Simulation summary

compound	space group	system	method	result
tetragonal SrCaTa2O6	P4/mmm	-	vdW-DF-cx	near-Fermi-level density of states (DOS, window half-width ≈ 0.2 eV) 0.235 states/eV per atom
3R-MoS2	-	at 6 GPa	PBE+D3(BJ)	theoretical VBM–CBM gap 0.42 eV
BaCu	P63/mmc	+2.4% biaxial strain in the (11-20) plane	GGA-PBE	cell volume per atom 37.8 Å3/atom
FePdNiPt	P4/mmm	-	WC	net spin moment 1.13 μB/atom